DFT-HSE06 predicts that a slab model of the (100) surface of MgNi2Si2 (slab thickness of about 11 Å, indexed in the ordered cell, Mg atoms nearest the surface replaced with In) has a N(E) within ~0.2 eV of EF of 0.297 states/eV per atom.

r2SCAN+SOC gives a Hf-for-Zr substitution in ZrTa2NbN4 (P4mm, no. 99) (1 in every 4 substituted) a N(E) within ~0.4 eV of EF of 0.379 states/eV per atom.